Calculated properties

Task: estimate the r²SCAN+U+rVV10 result for BrCl$_{7}$Mn$_{3}$ [P3m1, no. 156].
Answer: vacuum level shift ΔE$_{vac}$ across the layer 0.05 eV, M$_{tot}$ (monolayer) 13 μB per formula unit, layer thickness d (between outermost atomic centres) 3.28 Å, monolayer strain on release from the crystal 0.3 %, bulk layer spacing d 5.99 Å and min. interlayer contact length 3.60 Å

Task: estimate the r2SCAN meta-GGA result for the (10-11) surface of Ru5Pt [P-62m] (ending in half a plane of Ru over Ru, Ru and Pt).
Answer: work function φ 4.5 eV

Task: estimate the r²SCAN with HSE06 band edges result for the $\mathrm{Li_{Ca}}$ defect in grossular garnet Al$_{2}$Ca$_{3}$O$_{12}$Si$_{3}$ (in the growth that favours it most) (remark: further charges may be stable).
Answer: defect formation energy at mid-gap -0.07 eV

Task: estimate the r2SCAN meta-GGA result for a statistically disordered mixed crystal of RuSi$_{0.733}$Al$_{0.267}$ [Pm$\bar{3}$m, no. 221].
Answer: formation energy per atom -0.7 eV/atom

Q: What does r²SCAN with HSE06 band edges give for the $\mathrm{F_{O}}$ defect in FLuO$_{3}$Se [P2$_{1}$/m, no. 11] (site 2e at 0.08 0.25 0.47)?
A: The no. of unpaired e⁻ (charge +1) is 0.00, the no. of unpaired e⁻ (charge 0) is 1 and the no. of unpaired e⁻ (charge -1) is 0.00.

Task: estimate the DD-RSH-CAM result for Te vacancy in IrPTe [Pbca].
Answer: (1+/2+) charge transition level above the VBM 0.42 eV, (1+/2+) charge transition level below the CBM 0.91 eV, (0/1+) charge transition level above the VBM 0.68 eV, (0/1+) charge transition level below the CBM 0.66 eV, (1−/0) charge transition level above the VBM 0.79 eV and (1−/0) charge transition level below the CBM 0.55 eV

Task: estimate the HSE06 hybrid DFT result for a statistically disordered mixed crystal of ZnSn(Sb$_{0.25}$As$_{0.75}$)$_{2}$ [I$\bar{4}$2d, no. 122].
Answer: computed bandgap 0.6 eV

Q: What does HSE06 hybrid DFT give for a (001) slab of SrNiRuO$_{6}$ (strontium nickel ruthenium oxide) [C2, no. 5] (top layer half a plane of Sr, then 3 O, from the bulk band edges)?
A: The IP is 4.4 eV.

Task: estimate the r2SCAN meta-GGA result for B$_{10}$CaLa$_{2}$O$_{19}$(100) surface [C2, no. 5] (top layer B, then O).
Answer: outward relaxation of surface B atoms relative to the slab center -0.63 Å

Q: What does DD-RSH-CAM give for the $\mathrm{V_{O}}$ defect in orthorhombic perovskite BaO$_{3}$Ti (site 4e at 0.5 0.24 0.27) (remark: further charges may be stable; By its imaginary polar vibration the perfect crystal would distort at 0 K, and these numbers are for the undistorted form)?
A: The emission FWHM at room temperature for hole capture in charge state +1 is 0.85 eV.

Q: What does r²SCAN+U give for a (2$\bar{2}$1) slab of Ni$_{9}$O$_{10}$ (nickel oxide) [P$\bar{1}$, no. 2] (top layer O, then Ni$_{9}$O$_{8}$)?
A: The outward relaxation of surface O atoms relative to the slab center is 0.03 Å.

Q: What does HSE06 hybrid DFT give for Ba$_{3}$Cl$_{3}$F$_{6}$In(31$\bar{4}$0) surface [P6$_{3}$/m, no. 176] (top layer 2 Cl, then BaCl (out of BaClF$_{6}$), 2 F (out of BaClF$_{6}$), Ba, Ba, In, 2 Cl, BaClF$_{4}$ (out of BaClF$_{6}$), 6 F (out of BaClF$_{6}$) and Ba, from the bulk band edges)?
A: The electron affinity is 1.8 eV.

Q: What does r²SCAN with HSE06 band edges give for Sn on In's site in Sr3InRhO6 [R-3c]?
A: The (0/1+) charge transition level above the VBM is 2.29 eV and the (0/1+) charge transition level below the CBM is 1.03 eV.

Q: What does HSE06 hybrid DFT give for $\mathrm{Al_{Hf}}$-$\mathrm{Ta_{Hf}}$ in HfO$_{2}$ (hafnium oxide) [Pca2$_{1}$, no. 29] (remark: some electrons of Al_Hf–Ta_Hf(-3) may be the host's own; some electrons of Al_Hf–Ta_Hf(-4) may be the host's own; Al_Hf–Ta_Hf(-4) may not be converged)?
A: The (4−/3−) charge transition level above the VBM is 5.37 eV and the (4−/3−) charge transition level below the CBM is 0.72 eV.

Q: What does HSE06 hybrid DFT give for the $\mathrm{V_{O}}$ defect in CH$_{10}$AlFN$_{2}$O$_{6}$P$_{2}$ [Cmcm, no. 63] (site 16h at 0.08 0.16 0.57) (remark: further charges may be stable)?
A: The (1+/2+) charge transition level above the VBM is 1.73 eV, the (1+/2+) charge transition level below the CBM is 5.60 eV, the (0/1+) charge transition level above the VBM is 2.76 eV and the (0/1+) charge transition level below the CBM is 4.58 eV.

Q: What does r2SCAN meta-GGA give for the (001) surface of Sc3MgIn4 [I4/mmm] (ending in ScMg over 2 In)?
A: The work function φ is 3.7 eV.